At the HSE06 level, MgMoN2 (space group P63/mmc) shows a magnetic moment of 0.00 μB/atom.
At the r2SCAN level, NdZn2Ge2 (space group I4/mmm) (remark: 4f moments left out) shows a magnetic moment of 0.00 μB/atom.
According to revTPSS, Y4InAlSi4 (space group P4/m) has a magnetic moment of 0.00 μB/atom.
According to r2SCAN, Ba2InTaO6 (space group Fm-3m) has a magnetic moment of 0.00 μB/atom.
At the r2SCAN level, Li5Ag2CuMg4Ge4Te16 (space group P2) shows a magnetic moment of 0.00 μB/atom.
According to r2SCAN+rVV10, (SF3)(BF4) (space group I23) has a magnetic moment of 0.00 μB/atom.
At the r2SCAN+rVV10 level, Ag3AuIn2Ga2Te8 (space group P2) shows a magnetic moment of 0.00 μB/atom.
According to r2SCAN+rVV10, Lu3NbOs4 (space group Im-3m) has a magnetic moment of 0.00 μB/atom.
At the r2SCAN level, Na2BaCd4 (space group I4/mmm) shows a magnetic moment of 0.00 μB/atom.
According to r2SCAN, Mg2HfZr3N6 (space group C2/m) has a magnetic moment of 0.00 μB/atom.
At the r2SCAN+rVV10 level, HgAsP (space group P41212) shows a magnetic moment of 0.00 μB/atom.
At the r2SCAN level, NaGeTe2 (space group P2/m) shows a magnetic moment of 0.00 μB/atom.
According to r2SCAN+rVV10, Zr(SeO3)2 (space group P21/c) has a magnetic moment of 0.00 μB/atom.
According to r2SCAN+rVV10, PtTe3 (space group C2/m) has a magnetic moment of 0.00 μB/atom.
According to r2SCAN+U, BaWO4 (space group P21/c) has a magnetic moment of 0.00 μB/atom.
According to r2SCAN, beta-Pt2Si has a magnetic moment of 0.00 μB/atom.